Calculated properties

Formula & Space group & Case & Method & Remark & Result & measured \\
\hline
Cr2GeO4F2 & Pnma & - & r2SCAN meta-GGA & not the ground state & calculated band gap 2.39 eV & - \\
Li$_{2}$ZrSeO$_{6}$ & R3 & - & PET-OMat-S+D3(BJ) (machine-learned potential) & - & elastic constant C44 100.5 GPa; Poisson's ratio (Hill average) 0.238; longitudinal speed of sound in a polycrystal 7.462 km/s; transverse speed of sound in a polycrystal 4.377 km/s; elastic Debye temperature 670.9 K & - \\
NdMn$_{2}$Ge$_{9}$ & C2/c & - & DFT (PBE) & - & lattice constant a 6.434 Å; lattice constant b 22.88 Å; lattice constant c 6.370 Å; β of the conventional cell 90.30 ° & - \\
AlB2-type ScB2 & P6/mmm & at 6 GPa & r2SCAN meta-GGA & - & calculated band gap 0.00 eV & ScB2 (P6/mmm) at ambient pressure: band gap 0 eV (a metal, no gap) \\
GeSn$_{2}$N$_{4}$ & R3m & - & SevenNet-0 (machine-learned potential) & - & energy of formation 0.14 eV per atom & - \\
CuAl2Se4 & Fd-3m & - & SevenNet-l3i5 (machine-learned potential) & - & shear modulus (Hill average) 20.93 GPa; Young's modulus (Hill average) 57.12 GPa; elastic constant C11 86.02 GPa; elastic constant C12 62.49 GPa; elastic constant C44 30.78 GPa; Poisson's ratio (Hill average) 0.365 & - \\
B2 LaMg & - & (110) in-plane biaxial strain of +0.5% & DFT (PBE) & - & calculated band gap 0.00 eV & unstrained LaMg (Pm-3m): band gap 0 eV (a metal, no gap) \\
Zn$_{2}$SeTe & P$\bar{6}$m2 & - & DFT (PBE) & - & density of states within about 0.2 eV of the Fermi level 0.224 states/eV per atom; mean Fermi velocity 5.109 10⁵ m/s & - \\